Computed values

Calculations on GaV₂C in R3̄m with PET-MAD-S 1.6 (machine-learned potential) yield a single-crystal elastic constant C44 of 104.2 GPa, a Poisson's ratio νH in the Hill approximation of 0.219, a longitudinal wave speed cL in a polycrystal of 6.689 km/s, a transverse wave speed cT in a polycrystalline solid of 4.013 km/s and a Debye characteristic temperature from elastic data of 579.4 K. With PET-OMat-S (machine-learned potential), we obtain for Al₃Co in P6₃/mmc a single-crystal elastic constant C44 of 56.28 GPa, a Poisson's ratio νH in the Hill approximation of 0.309, a longitudinal wave speed cL in a polycrystal of 6.919 km/s, a transverse wave speed cT in a polycrystalline solid of 3.637 km/s and a Debye characteristic temperature from elastic data of 500.7 K. Calculations on BaMo3Te3 in P63/m with PET-MAD-S 1.6 (machine-learned potential) yield a single-crystal elastic constant C44 of 30.76 GPa, a Poisson's ratio νH in the Hill approximation of 0.263, a longitudinal wave speed cL in a polycrystal of 3.259 km/s, a transverse wave speed cT in a polycrystalline solid of 1.849 km/s and a Debye characteristic temperature from elastic data of 205.0 K. Calculations on Sb2SSe2 in R-3m with LDA yield a single-crystal elastic constant C44 of 34.06 GPa and a Poisson's ratio νH in the Hill approximation of 0.245.